- Pb2Ac2O7 (space group Fd-3m): r²SCAN+SOC valence-band spin-splitting energy 0.00 meV, coefficient α of the SOC-induced valence-band spin splitting 0.00 eV Å, spin splitting of the conduction band 0.00 meV, k-linear conduction-band spin-splitting coefficient 0.00 eV Å
- Rb3KTl2Br6 (space group C2/m): r²SCAN+SOC valence-band spin-splitting energy 0.00 meV, coefficient α of the SOC-induced valence-band spin splitting 0.00 eV Å, spin splitting of the conduction band 0.00 meV, k-linear conduction-band spin-splitting coefficient 0.00 eV Å
- LiAg2AsBr6 (space group R3): r²SCAN+SOC valence-band spin-splitting energy 6 meV, coefficient α of the SOC-induced valence-band spin splitting 0.10 eV Å, spin splitting of the conduction band 26 meV, k-linear conduction-band spin-splitting coefficient 0.33 eV Å
- RbNa3Ag2As2 (space group Pm): r²SCAN+SOC valence-band spin-splitting energy 0.00 meV, coefficient α of the SOC-induced valence-band spin splitting 0.16 eV Å, spin splitting of the conduction band 0.00 meV, k-linear conduction-band spin-splitting coefficient 0.21 eV Å
- SrMg3(P2O7)2 (space group P21/c): r²SCAN+SOC valence-band spin-splitting energy 0.00 meV, coefficient α of the SOC-induced valence-band spin splitting 0.00 eV Å, spin splitting of the conduction band 0.00 meV, k-linear conduction-band spin-splitting coefficient 0.00 eV Å
- BaSrCe2O6 (space group P21/m): r²SCAN+SOC valence-band spin-splitting energy 0.00 meV, coefficient α of the SOC-induced valence-band spin splitting 0.00 eV Å, spin splitting of the conduction band 0.00 meV, k-linear conduction-band spin-splitting coefficient 0.00 eV Å
- Ba4(CN2)N2 (space group Pnma): r²SCAN+SOC valence-band spin-splitting energy 0.00 meV, coefficient α of the SOC-induced valence-band spin splitting 0.00 eV Å, spin splitting of the conduction band 0.00 meV, k-linear conduction-band spin-splitting coefficient 0.00 eV Å
- CsNa2BiBr6 (space group R3): r²SCAN+SOC valence-band spin-splitting energy 120 meV, CB split-off energy 1.66 eV, spin splitting of the conduction band 89 meV
- Ba3SrCa2W2O12 (space group P1): r²SCAN+SOC valence-band spin-splitting energy 1 meV, spin splitting of the conduction band 0.00 meV
- BaWO2F4 (space group P2/c): r²SCAN+SOC valence-band spin-splitting energy 0.00 meV, coefficient α of the SOC-induced valence-band spin splitting 0.00 eV Å, spin splitting of the conduction band 0.00 meV, k-linear conduction-band spin-splitting coefficient 0.00 eV Å
- C12H12N2O4 (space group P-1): r²SCAN+SOC valence-band spin-splitting energy 0.00 meV, coefficient α of the SOC-induced valence-band spin splitting 0.00 eV Å, spin splitting of the conduction band 0.00 meV, k-linear conduction-band spin-splitting coefficient 0.00 eV Å
- Mg2B24C (space group P-4n2): r²SCAN+SOC valence-band spin-splitting energy 0.00 meV, spin splitting of the conduction band 0.00 meV
- YAuS2 (space group Pnma): r²SCAN+SOC valence-band spin-splitting energy 0.00 meV, coefficient α of the SOC-induced valence-band spin splitting 0.00 eV Å, spin splitting of the conduction band 0.00 meV, k-linear conduction-band spin-splitting coefficient 0.00 eV Å
- CsPbYO3 (space group P21/m): r²SCAN+SOC valence-band spin-splitting energy 0.00 meV, coefficient α of the SOC-induced valence-band spin splitting 0.00 eV Å, spin splitting of the conduction band 0.00 meV, k-linear conduction-band spin-splitting coefficient 0.00 eV Å
- Tl2CdSnTe4 (space group I-42m): r²SCAN+SOC valence-band spin-splitting energy 0.00 meV, spin splitting of the conduction band 0.00 meV
- C32H40N2S2 (space group P-1): r²SCAN+SOC valence-band spin-splitting energy 0.00 meV, coefficient α of the SOC-induced valence-band spin splitting 0.00 eV Å, spin splitting of the conduction band 0.00 meV, k-linear conduction-band spin-splitting coefficient 0.00 eV Å